First-principles data

With transition-state theory with Eckart tunneling on PW6B95-D3(BJ)//ωB97X-D3(BJ), we obtain for the gas-phase addition Ta((CH3)3CN)(N(CH3)2)3 + SiH4 → TaH(SiH3NC(CH3)3)(N(CH3)2)3 (remark: not checked against measurements; may be far slower at low pressure) a log10 k_HPL at 100 °C (k in cm³/molecule/s) of -20.1, a log10 k_HPL at 200 °C (k in cm³/molecule/s) of -18.8, a log10 k_HPL at 300 °C (k in cm³/molecule/s) of -18.0 and a log10 k_HPL at 400 °C (k in cm³/molecule/s) of -17.3.
With transition-state theory with Eckart tunneling on CCSD(T)//ωB97X-D3(BJ), we obtain for the gas-phase oxidative addition of CH3OH to Ru(CO)4 to form RuH(CH3O)(CO)4 (remark: the same calculation in ωB97M-V missed its lab check on rates; may be far slower at low pressure; its basis overbinds saddles with such heavy atoms, so the barrier is probably too low) a log10 k_HPL at 100 °C (k in cm³/molecule/s) of -23.4, a log10 k_HPL at 200 °C (k in cm³/molecule/s) of -21.7, a log10 k_HPL at 300 °C (k in cm³/molecule/s) of -20.4 and a log10 k_HPL at 400 °C (k in cm³/molecule/s) of -19.5.
Calculations on the gas-phase reaction Mo(MeCp)(CO)(NO) + cyclo[NHSiH2NHSiH2] → MoH(cyclo[NSiH2NHSiH2])(MeCp)(CO)(NO) (second reactant: a molecular model of a silazane ring of two Si; surface modeled: silicon nitride) with transition-state theory with Eckart tunneling on PBE0-D3(BJ)//ωB97X-D3(BJ) (remark: not checked against measurements; a structure keeps a stray imaginary mode; overstated, as the saddle lies below the reactants; the pair may be trapped as a complex) yield a log10 k_HPL at 100 °C (k in cm³/molecule/s) of -10.9, a log10 k_HPL at 200 °C (k in cm³/molecule/s) of -11.8, a log10 k_HPL at 300 °C (k in cm³/molecule/s) of -12.4 and a log10 k_HPL at 400 °C (k in cm³/molecule/s) of -12.7.
With transition-state theory with Eckart tunneling on PW6B95-D3(BJ)//ωB97X-D3(BJ), we obtain for the abstraction reaction BCl3 + SiCl3 → BCl2 + SiCl4 in the gas phase a log10 k_HPL at 100 °C (k in cm³/molecule/s) of -23.0, a log10 k_HPL at 200 °C (k in cm³/molecule/s) of -21.2, a log10 k_HPL at 300 °C (k in cm³/molecule/s) of -20.1 and a log10 k_HPL at 400 °C (k in cm³/molecule/s) of -19.2.